First-principles data

Ba2H3NO6 (P-62m) / PBE+D3 / ΔE$_f$: -1.69 eV per atom
In2ScAlO6 (R3) / GGA-PBEsol / ΔE$_f$: -2.48 eV per atom